Formula, Space group, System, Functional, Remark, Result
the reaction Al(Me-amd)(C2H5)* → Al(C2H5)* + Me-amd* on Al-terminated θ-CuAl2(001), -, "Me-amd: N,N'-dimethylacetamidinate", rev-vdW-DF2, the saddle has no imaginary mode on a rigid slab; DFT didn't follow the whole path, stretched Al-N bond length in the TS geometry (bond breaking) 3.52 angstrom; change in forward activation energy on including zero-point energy -0.05 eV
amorphous ternary oxide containing indium and zinc in a mole ratio of 1 to 1, -, "In atom (bonded to 5 O; 2.18 Å from the defect) at an O vacancy (charge +2; the missing O was bonded to 3 In and 1 Zn; nearest metals Zn at 2.1 Å, In at 2.2 Å, In at 2.5 Å, In at 2.7 Å and Zn at 3.4 Å)", HSE06 on r²SCAN geometries, "such values missed their lab check, which had only other elements; a learned potential made the glass", ¹¹⁵In NQCC (C_Q) 321 MHz
gas-phase reaction Si3H8 + NH3 → SiH2(SiH3)(NH2) + SiH4, -, -, transition-state theory on PBE0-D3(BJ), not checked against measurements; the barrier from the reactants' complex may be much higher, log10 of the effective first-order rate constant in s⁻¹ for 100 Pa of coreactant at 200 °C -12.9; log10 of the effective first-order rate constant in s⁻¹ for 100 Pa of coreactant at 300 °C -10.1; log10 of the effective first-order rate constant in s⁻¹ for 100 Pa of coreactant at 400 °C -8.2
gas-phase dissociation InCl(NMe2) → InCl + NMe2, -, -, CCSD(T)//ωB97X-D3(BJ), not checked against measurements, ΔE_diss(0 K) 0.49 eV
reaction SiN(CH3)2* + H* → HN(CH3)2* + Si* on Si-terminated C54-TiSi2(111), -, -, RPBE//rev-vdW-DF2, not checked against measurements; the surface itself rearranges, energy of reaction with all species adsorbed separately -0.12 eV
tetragonal rutile SnO2, -, "Y on the Sn site, charge state -1", PBEsol (partly with r²SCAN force constants) + T-matrix, not checked against measurements; the defect's scattering is probably a little low; a weak resonance can come from the cell's size, phonon frequency at the scattering resonance 2.2 THz
"bare, unpassivated (10-10) AlN", -, "Si atom (bonded to H and 3 N) of intact adsorbed SiH(NMe2)3, adsorbed at an areal density of 1.08/nm²", r²SCAN on r²SCAN+rVV10 geometries, "at best metastable, as a reacted form is lower", "ground-state q_Bader(Si) 2.92 e; Si Bader charge (core-hole state, incl. hole charge) 2.56 e; ΔN_Bader of the adsorbate (core-hole state minus ground state, overestimates charge transfer) 0.17"
interstitially incorporated O2 molecule in amorphous-phase InGaZnO4, -, void-adjacent site whose q = 0 configuration is triplet O2 with neither O metal-bound, HISS, "a learned potential made the glass; not checked against measurements, and a related check on crystals missed; one site in one model; includes a lasting rearrangement of the glass", (0/2-) CTL below the CBM 1.01 eV; (0/-) CTL below the CBM 1.43 eV
monoclinic ZrO2, P21/c, "Cl on O's site next to a vacancy of O, in the lowest form on its migration path", r2SCAN, a rival form or path lies close; not checked against measurements, "trace of the relaxation volume tensor for q = +3, EF at the VBM 9.1 Å3; defect relaxation volume in charge state +3 at EF = E_CBM 9.4 Å3"
"Mn at the Cu/TaN coincidence phase boundary, (111) plane of Cu against the Ta-terminated (0001) plane of WC-type TaN", -, "most compressed Cu site substituted (one solute per 0.66 nm²), 4:3 commensurate cells, misorientation 30°, TaN strains -0.6% and -0.6%", r2SCAN, "not checked against measurements; an idealized interface, with no sites tried inside the TaN", segregation energy relative to a substitutional site in bulk Cu (negative = favorable segregation) -0.04 eV
wurtzite GaN with Zn on 6.25% of the cation sites and compensating vacancies on 2.08% of the N sites, -, "zero stress, one Ga45Zn3N47 special quasirandom structure (SQS)", r²SCAN+rVV10, -, "CN_eff(Ga) 3.9; d_mean(Ga), bond length 1.940 angstrom; CN_eff(Zn) 3.6; d_mean(Zn), bond length 1.993 angstrom; CN_eff(N) 4.0; d_mean(N), bond length 1.943 angstrom"
monoclinic HfO2, P21/c, "interstitial Au, charge 0, spin 1/2, about C1 symmetry, nucleus: O with 4 Hf at 2.13 to 2.33 Å, 2.95 Å from the atom with the most spin", PBEsol on HSE06 geometries, this charge is never the stable one, isotropic part of the ¹⁷O hyperfine tensor -8.56 MHz; b(¹⁷O) in A∥ = a + 2b -4.77 MHz; net unpaired spin inside the atomic Voronoi polyhedron 0.039 electrons